Computed values

Compound; Space group; System; Method; Result
monoclinic CsTlMnCl4; #11; -; r2SCAN+U+rVV10; valence-band separation Ev1 − Ev2 within the VBM spin channel 0.11 eV
SrHf3As4; P63/mmc; -; r2SCAN meta-GGA; "absorptive part of the interband relative permittivity at 0.5 eV 37; absorptive part of the interband relative permittivity at 0.75 eV 36; absorptive part of the interband relative permittivity at 1 eV 21; absorptive part of the interband relative permittivity at 1.25 eV 13; absorptive part of the interband relative permittivity at 1.5 eV 7.0; absorptive part of the interband relative permittivity at 2 eV 9.7"
Sc2ZrN; Immm; -; r2SCAN meta-GGA; density of states at the Fermi level 0.77 per eV per atom
monoclinic C13H17Cl2NO; #4; -; r2SCAN+rVV10; "mean Bader basin volume V_Bader of C 9.2 Å³; mean Bader basin volume V_Bader of H 5.9 Å³; mean Bader basin volume V_Bader of O 19.4 Å³; mean Bader basin volume V_Bader of N 9.9 Å³; mean Bader basin volume V_Bader of Cl 31.9 Å³"
orthorhombic V2NiPd3; #25; -; r2SCAN meta-GGA; largest magnetic moment from the spin density integrated over an atomic sphere 1.45 μ_B
Sc5Cu4Zn; P4/mmm; -; r2SCAN meta-GGA; bulk modulus K 93 GPa
Ca4GeBr4; C2/m; -; r2SCAN+rVV10; volume 30.1 Å3/atom
tetragonal CsRbAg2Br4; #123; -; r2SCAN+rVV10 shifted to the HSE06 gap; "ordinary-ray index of refraction at a wavelength of 589 nm 2.03; index of refraction along c at a wavelength of 589 nm 1.84"
AgGe13Si17P; Pm; -; r2SCAN meta-GGA; density of states at the Fermi level 0.13 per eV per atom
Cs3FeO3; P21/c; -; r2SCAN+U; "11 component of the elastic stiffness tensor in Voigt notation 41.4 GPa; 12 component of the elastic stiffness tensor in Voigt notation 17.5 GPa; 13 component of the elastic stiffness tensor in Voigt notation 23.8 GPa; 22 component of the elastic stiffness tensor in Voigt notation 48.6 GPa; 23 component of the elastic stiffness tensor in Voigt notation 20.4 GPa; 33 component of the elastic stiffness tensor in Voigt notation 46.4 GPa"
tetragonal Co2Pd; #139; -; r2SCAN meta-GGA; "saturation magnetization 1.33 T; P(EF) -66 %"
Sc8SnS4; I4/m; 119Sn Mössbauer spectrum; r2SCAN meta-GGA; "Sn isomer shift relative to CaSnO3 or SnO2 1.92 mm/s; quadrupole splitting (QS) at the Sn site -0.53 mm/s; principal component of the electric field gradient at the tin site 6.39 ×10²¹ V/m²; quadrupole asymmetry parameter for tin 0.00"
NbV2Sn; Ama2; -; r2SCAN meta-GGA; volume 16.7 Å3/atom
tetragonal WMnRh2; #123; -; r2SCAN meta-GGA; average interband ε₂ between 800 and 2500 nm 36
cubic Ba2ZnPaO6; #225; -; r2SCAN meta-GGA; "site-projected magnetic moment of Zn 0.10 μ_B; site-projected magnetic moment of Pa 0.08 μ_B; site-projected magnetic moment of O 0.13 μ_B"
Ag2PSe4; Cmcm; -; r2SCAN meta-GGA; "mean Bader basin volume V_Bader of Ag 20.1 Å³; mean Bader basin volume V_Bader of P 15.2 Å³; mean Bader basin volume V_Bader of Se 28.5 Å³"
hexagonal PbNb3S6; #193; -; r2SCAN meta-GGA; "rigidity modulus 42.5 GPa; Young's modulus (Y) 106 GPa; Poisson's ratio ν 0.24; density 5.12 g cm⁻³; bulk modulus 66.1 GPa; universal anisotropy 0.74"
trigonal KMgPuBr6; #163; -; r2SCAN+rVV10; volume 34.0 Å3/atom
rhombohedral Li2TeI6; #148; -; r2SCAN+rVV10; "electron effective mass in the ab plane 3.8 mₑ; electron mass parallel to the c-axis 1.7 mₑ"
orthorhombic Li2PtCl6; #58; -; r2SCAN meta-GGA; "average QTAIM charge of Li 0.91 e; average QTAIM charge of Pt 1.09 e; average QTAIM charge of Cl -0.49 e"
tetragonal Y2MgInC; #123; -; r2SCAN meta-GGA; density of states at the Fermi level 0.60 per eV per atom
Fe3Co5; Amm2; -; r2SCAN meta-GGA; "Co–Co nearest-neighbor distance 2.43 angstrom; minimum iron–cobalt bond distance d_min 2.43 angstrom"
LaMg9Ag2; I41/amd; -; r2SCAN meta-GGA; "mean Bader basin volume V_Bader of La 30.4 Å³; mean Bader basin volume V_Bader of Mg 12.8 Å³; mean Bader basin volume V_Bader of Ag 56.0 Å³"
monoclinic K2AgYBr6; #14; -; HSE06 hybrid DFT; "computed minimum vertical gap between the valence and conduction bands 4.75 eV; computed band gap including spin-orbit coupling 4.49 eV"
tetragonal Ni12PtGa3; #123; -; r2SCAN meta-GGA; enthalpy of formation -0.22 eV per atom
orthorhombic CoSn4; #43; -; r2SCAN meta-GGA; "absorptive part of the interband relative permittivity at 0.5 eV 77; absorptive part of the interband relative permittivity at 0.75 eV 52; absorptive part of the interband relative permittivity at 1 eV 46; absorptive part of the interband relative permittivity at 1.25 eV 43; absorptive part of the interband relative permittivity at 1.5 eV 38; absorptive part of the interband relative permittivity at 2 eV 38"
tetragonal Sr2MnO3Br; #129; -; r2SCAN+U+rVV10; spin polarisation of the current 100 %
monoclinic Ca3AuZn3; #12; -; r2SCAN meta-GGA; "unscreened plasma energy of the conduction electrons 3.70 eV; lowest principal unscreened plasma frequency 2.60 eV; lowest plasmon energy ħω_pl 10.88 eV; localized surface plasmon resonance quality factor −ε1/ε2 at 633 nm 1.1; solar absorptance of an opaque sample 29 %; VLT (10 nm film) 41 %"
orthorhombic BeSiO3; #72; -; r2SCAN meta-GGA; "n(Si 3p) per atom summed over filled states 0.9; mean energy of the filled silicon 3p states measured from the valence band edge -4.68 eV; n(O 2p) per atom summed over filled states 5.1; mean energy of the filled oxygen 2p states measured from the valence band edge -2.94 eV"
monoclinic Co2FeF6; #12; -; r2SCAN+U; "dE_g/dP -30.5 meV/GPa; computed volume deformation potential of the band gap aV 2.92 eV; slope of ln(magnetic moment) vs. ln(volume) 0.05; bulk modulus 95.7 GPa"
orthorhombic Sc12Cu5Bi; #71; -; r2SCAN meta-GGA; "average QTAIM charge of Sc 1.10 e; average QTAIM charge of Cu -2.22 e; average QTAIM charge of Bi -2.13 e"
Na3SmBr6; R-3; -; r2SCAN+rVV10; "n(Sm 5d) per atom summed over filled states 1.7; n(Br 4p) per atom summed over filled states 5.6; mean energy of the filled bromine 4p states measured from the valence band edge -0.92 eV"